First-principles data

monoclinic K2ThPuTe4 [P2/m, no. 10] was studied in r2SCAN+rVV10, where its net spin moment equals 0.0 Bohr magnetons per atom.
orthorhombic SrCoAl2 [Cmcm, no. 63] was studied in DFT (r2SCAN), where its net spin moment equals 0.0 Bohr magnetons per atom.
Within DFT (r2SCAN), AmMg2FeH8 [P-3m1] is found to have a net spin moment of 0.6 Bohr magnetons per atom.
tetragonal HfAg2 [I4/mmm, no. 139] was studied in DFT (r2SCAN), where its net spin moment equals 0.1 Bohr magnetons per atom.
monoclinic TiNb6Mn2 [C2/m, no. 12] was studied in DFT (r2SCAN), where its net spin moment equals 0.0 Bohr magnetons per atom.
Within DFT (r2SCAN), monoclinic Mg2CoSn2 [P21/m, no. 11] is found to have a net spin moment of 0.0 Bohr magnetons per atom.
Within r2SCAN+rVV10, C14H18N12NiO8 [P-1] is found to have a net spin moment of 0.0 Bohr magnetons per atom.
HgPuSnCl6 [P312] was studied in r2SCAN+rVV10, where its net spin moment equals 0.0 Bohr magnetons per atom.
orthorhombic MnRh6Al5 [Cmmm, no. 65] was studied in DFT (r2SCAN), where its net spin moment equals 0.4 Bohr magnetons per atom.
Within r2SCAN+U, trigonal AcFePuO6 [P312, no. 149] is found to have a net spin moment of 0.0 Bohr magnetons per atom.
La8CoNi2Rh [P2/m] was studied in DFT (r2SCAN), where its net spin moment equals 0.0 Bohr magnetons per atom.
Within r2SCAN+rVV10, EuAl2Br8 [P2/c] is found to have a net spin moment of 0.6 Bohr magnetons per atom.
Within r2SCAN+U+rVV10, monoclinic RbCaFe2Cl8 [C2/m, no. 12] is found to have a net spin moment of 0.8 Bohr magnetons per atom.
Within r2SCAN+rVV10, rhombohedral Ta3MoSeS7 [R3m, no. 160] is found to have a net spin moment of 0.2 Bohr magnetons per atom.
cubic Ba4CaCu3O9 [Pm-3n, no. 223] was studied in DFT (r2SCAN), where its net spin moment equals 0.0 Bohr magnetons per atom.
Within DFT (r2SCAN), tetragonal Ti2V2Al [I4/mmm, no. 139] is found to have a net spin moment of 0.0 Bohr magnetons per atom.